{"formula": "SrSc2Si3O10", "sg": "P21/m", "xc": "r²SCAN", "rms vibrational amplitude of strontium along a single axis at T = 0 K [Å]": 0.041, "rms vibrational amplitude of scandium along a single axis at T = 0 K [Å]": 0.041, "rms vibrational amplitude of silicon along a single axis at T = 0 K [Å]": 0.040, "rms vibrational amplitude of oxygen along a single axis at T = 0 K [Å]": 0.056}
{"formula": "GaCrS3", "sg": "C2/c", "xc": "r²SCAN", "rms vibrational amplitude of gallium along a single axis at T = 0 K [Å]": 0.042, "rms vibrational amplitude of chromium along a single axis at T = 0 K [Å]": 0.041, "rms vibrational amplitude of sulfur along a single axis at T = 0 K [Å]": 0.051}
{"formula": "TiNiSb", "sg": "F-43m", "xc": "r²SCAN", "rms vibrational amplitude of titanium along a single axis at T = 0 K [Å]": 0.045, "rms vibrational amplitude of nickel along a single axis at T = 0 K [Å]": 0.044, "rms vibrational amplitude of antimony along a single axis at T = 0 K [Å]": 0.034}
{"formula": "MoMn2P12", "sg": "C2/c", "xc": "r²SCAN", "rms vibrational amplitude of molybdenum along a single axis at T = 0 K [Å]": 0.030, "rms vibrational amplitude of manganese along a single axis at T = 0 K [Å]": 0.033, "rms vibrational amplitude of phosphorus along a single axis at T = 0 K [Å]": 0.043}
{"formula": "MnCoSb", "sg": "Fm-3m", "xc": "r²SCAN", "rms vibrational amplitude of manganese along a single axis at T = 0 K [Å]": 0.045, "rms vibrational amplitude of cobalt along a single axis at T = 0 K [Å]": 0.039, "rms vibrational amplitude of antimony along a single axis at T = 0 K [Å]": 0.034}
{"formula": "Ba2ZrVO6", "sg": "I4/mmm", "xc": "r²SCAN+U", "rms vibrational amplitude of barium along a single axis at T = 0 K [Å]": 0.034, "rms vibrational amplitude of zirconium along a single axis at T = 0 K [Å]": 0.032, "rms vibrational amplitude of vanadium along a single axis at T = 0 K [Å]": 0.037, "rms vibrational amplitude of oxygen along a single axis at T = 0 K [Å]": 0.058}
{"formula": "PdZrF6", "sg": "P-31c", "xc": "r²SCAN", "rms vibrational amplitude of palladium along a single axis at T = 0 K [Å]": 0.039, "rms vibrational amplitude of zirconium along a single axis at T = 0 K [Å]": 0.038, "rms vibrational amplitude of fluorine along a single axis at T = 0 K [Å]": 0.069}
{"formula": "Cr4SnS8", "sg": "F-43m", "xc": "r²SCAN", "rms vibrational amplitude of chromium along a single axis at T = 0 K [Å]": 0.043, "rms vibrational amplitude of tin along a single axis at T = 0 K [Å]": 0.036, "rms vibrational amplitude of sulfur along a single axis at T = 0 K [Å]": 0.049}
{"formula": "PtSe2O5", "sg": "C2/c", "xc": "r²SCAN+rVV10", "rms vibrational amplitude of platinum along a single axis at T = 0 K [Å]": 0.033, "rms vibrational amplitude of selenium along a single axis at T = 0 K [Å]": 0.039, "rms vibrational amplitude of oxygen along a single axis at T = 0 K [Å]": 0.060}
{"formula": "Na2SrP4O12", "sg": "P4/nbm", "xc": "r²SCAN", "rms vibrational amplitude of sodium along a single axis at T = 0 K [Å]": 0.073, "rms vibrational amplitude of strontium along a single axis at T = 0 K [Å]": 0.040, "rms vibrational amplitude of phosphorus along a single axis at T = 0 K [Å]": 0.042, "rms vibrational amplitude of oxygen along a single axis at T = 0 K [Å]": 0.059}
{"formula": "BaPtGe3", "sg": "I4mm", "xc": "r²SCAN", "rms vibrational amplitude of barium along a single axis at T = 0 K [Å]": 0.037, "rms vibrational amplitude of platinum along a single axis at T = 0 K [Å]": 0.031, "rms vibrational amplitude of germanium along a single axis at T = 0 K [Å]": 0.043}
{"formula": "CaRh2P2", "sg": "I4/mmm", "xc": "r²SCAN", "rms vibrational amplitude of calcium along a single axis at T = 0 K [Å]": 0.047, "rms vibrational amplitude of rhodium along a single axis at T = 0 K [Å]": 0.035, "rms vibrational amplitude of phosphorus along a single axis at T = 0 K [Å]": 0.046}
{"formula": "Y2NiB4O10", "sg": "P21/c", "xc": "r²SCAN+U", "rms vibrational amplitude of yttrium along a single axis at T = 0 K [Å]": 0.033, "rms vibrational amplitude of nickel along a single axis at T = 0 K [Å]": 0.037, "rms vibrational amplitude of boron along a single axis at T = 0 K [Å]": 0.048, "rms vibrational amplitude of oxygen along a single axis at T = 0 K [Å]": 0.049}
{"formula": "AlTa3(PO4)6", "sg": "R3", "xc": "r²SCAN", "rms vibrational amplitude of aluminum along a single axis at T = 0 K [Å]": 0.044, "rms vibrational amplitude of tantalum along a single axis at T = 0 K [Å]": 0.027, "rms vibrational amplitude of phosphorus along a single axis at T = 0 K [Å]": 0.039, "rms vibrational amplitude of oxygen along a single axis at T = 0 K [Å]": 0.061}
{"formula": "Ca3AsN", "sg": "Pnma", "xc": "r²SCAN", "rms vibrational amplitude of calcium along a single axis at T = 0 K [Å]": 0.054, "rms vibrational amplitude of arsenic along a single axis at T = 0 K [Å]": 0.047, "rms vibrational amplitude of nitrogen along a single axis at T = 0 K [Å]": 0.057}
{"formula": "Dy2O2(SO4)", "sg": "C2/c", "xc": "r²SCAN", "rms vibrational amplitude of dysprosium along a single axis at T = 0 K [Å]": 0.030, "rms vibrational amplitude of sulfur along a single axis at T = 0 K [Å]": 0.039, "rms vibrational amplitude of oxygen along a single axis at T = 0 K [Å]": 0.057}
{"formula": "Co13Pt3", "sg": "P-6m2", "xc": "r²SCAN", "rms vibrational amplitude of cobalt along a single axis at T = 0 K [Å]": 0.042, "rms vibrational amplitude of platinum along a single axis at T = 0 K [Å]": 0.029}
{"formula": "NaAgF4", "sg": "I4/mcm", "xc": "r²SCAN", "rms vibrational amplitude of sodium along a single axis at T = 0 K [Å]": 0.068, "rms vibrational amplitude of silver along a single axis at T = 0 K [Å]": 0.039, "rms vibrational amplitude of fluorine along a single axis at T = 0 K [Å]": 0.068}
{"formula": "Ca6Sn2NF", "sg": "Fm-3m", "xc": "r²SCAN", "rms vibrational amplitude of calcium along a single axis at T = 0 K [Å]": 0.054, "rms vibrational amplitude of tin along a single axis at T = 0 K [Å]": 0.040, "rms vibrational amplitude of nitrogen along a single axis at T = 0 K [Å]": 0.057, "rms vibrational amplitude of fluorine along a single axis at T = 0 K [Å]": 0.068}
{"formula": "Fe2(C2O4)(HPO4)2·2H2O", "sg": "P-1", "xc": "r²SCAN+U+rVV10", "rms vibrational amplitude of iron along a single axis at T = 0 K [Å]": 0.042, "rms vibrational amplitude of hydrogen along a single axis at T = 0 K [Å]": 0.136, "rms vibrational amplitude of carbon along a single axis at T = 0 K [Å]": 0.054, "rms vibrational amplitude of phosphorus along a single axis at T = 0 K [Å]": 0.043, "rms vibrational amplitude of oxygen along a single axis at T = 0 K [Å]": 0.063}
{"formula": "Ti6C5", "sg": "C2/m", "xc": "r²SCAN", "rms vibrational amplitude of titanium along a single axis at T = 0 K [Å]": 0.036, "rms vibrational amplitude of carbon along a single axis at T = 0 K [Å]": 0.050}
{"formula": "Li2CrCl4", "sg": "C2/c", "xc": "r²SCAN+U", "rms vibrational amplitude of lithium along a single axis at T = 0 K [Å]": 0.103, "rms vibrational amplitude of chromium along a single axis at T = 0 K [Å]": 0.053, "rms vibrational amplitude of chlorine along a single axis at T = 0 K [Å]": 0.061}
{"formula": "La3MnAlSe7", "sg": "P63", "xc": "r²SCAN+rVV10", "rms vibrational amplitude of lanthanum along a single axis at T = 0 K [Å]": 0.038, "rms vibrational amplitude of manganese along a single axis at T = 0 K [Å]": 0.051, "rms vibrational amplitude of aluminum along a single axis at T = 0 K [Å]": 0.051, "rms vibrational amplitude of selenium along a single axis at T = 0 K [Å]": 0.043}
{"formula": "CaAg2Ge2", "sg": "I4/mmm", "xc": "r²SCAN", "rms vibrational amplitude of calcium along a single axis at T = 0 K [Å]": 0.056, "rms vibrational amplitude of silver along a single axis at T = 0 K [Å]": 0.044, "rms vibrational amplitude of germanium along a single axis at T = 0 K [Å]": 0.044}
{"formula": "Ba3Zr2TiO9", "sg": "P-3m1", "xc": "r²SCAN", "rms vibrational amplitude of barium along a single axis at T = 0 K [Å]": 0.036, "rms vibrational amplitude of zirconium along a single axis at T = 0 K [Å]": 0.031, "rms vibrational amplitude of titanium along a single axis at T = 0 K [Å]": 0.039, "rms vibrational amplitude of oxygen along a single axis at T = 0 K [Å]": 0.060}
{"formula": "molybdenum diphosphide (MoP2)", "sg": "Cmc21", "xc": "r²SCAN", "rms vibrational amplitude of molybdenum along a single axis at T = 0 K [Å]": 0.029, "rms vibrational amplitude of phosphorus along a single axis at T = 0 K [Å]": 0.043}
{"formula": "CoSc2TiO6", "sg": "R3", "xc": "r²SCAN+U", "rms vibrational amplitude of cobalt along a single axis at T = 0 K [Å]": 0.041, "rms vibrational amplitude of scandium along a single axis at T = 0 K [Å]": 0.041, "rms vibrational amplitude of titanium along a single axis at T = 0 K [Å]": 0.038, "rms vibrational amplitude of oxygen along a single axis at T = 0 K [Å]": 0.054}
{"formula": "Sr2Bi2Se5", "sg": "P-3m1", "xc": "r²SCAN+rVV10", "rms vibrational amplitude of strontium along a single axis at T = 0 K [Å]": 0.043, "rms vibrational amplitude of bismuth along a single axis at T = 0 K [Å]": 0.038, "rms vibrational amplitude of selenium along a single axis at T = 0 K [Å]": 0.045}
{"formula": "BaWTeO5F2", "sg": "P21/c", "xc": "r²SCAN", "rms vibrational amplitude of barium along a single axis at T = 0 K [Å]": 0.042, "rms vibrational amplitude of tungsten along a single axis at T = 0 K [Å]": 0.032, "rms vibrational amplitude of tellurium along a single axis at T = 0 K [Å]": 0.034, "rms vibrational amplitude of oxygen along a single axis at T = 0 K [Å]": 0.062, "rms vibrational amplitude of fluorine along a single axis at T = 0 K [Å]": 0.067}
{"formula": "durangite (NaAl(AsO4)F)", "xc": "r²SCAN", "rms vibrational amplitude of sodium along a single axis at T = 0 K [Å]": 0.066, "rms vibrational amplitude of aluminum along a single axis at T = 0 K [Å]": 0.043, "rms vibrational amplitude of arsenic along a single axis at T = 0 K [Å]": 0.033, "rms vibrational amplitude of oxygen along a single axis at T = 0 K [Å]": 0.056, "rms vibrational amplitude of fluorine along a single axis at T = 0 K [Å]": 0.055}
{"formula": "Li6TeO6", "sg": "R-3", "xc": "r²SCAN", "rms vibrational amplitude of lithium along a single axis at T = 0 K [Å]": 0.085, "rms vibrational amplitude of tellurium along a single axis at T = 0 K [Å]": 0.029, "rms vibrational amplitude of oxygen along a single axis at T = 0 K [Å]": 0.056}
{"formula": "monoclinic strontium acetylide", "xc": "r²SCAN", "rms vibrational amplitude of strontium along a single axis at T = 0 K [Å]": 0.045, "rms vibrational amplitude of carbon along a single axis at T = 0 K [Å]": 0.077}